First-principles data

1. Co2Ni3Ru [P3m1, #156]: r²SCAN reflectance R at λ = 589 nm 70.22 %, refractive index at a wavelength of 589 nm 2.636, k (589 nm) 4.711, refractive index at a wavelength of 193 nm 1.127, k (193 nm) 1.994
2. CdPt2Sc [Fm-3m, #225]: RPA@r²SCAN ΔEf -0.9 eV/atom